Cu5TeS4 [I4/mmm] by r2SCAN+rVV10 -> net spin moment 0.0 μB/atom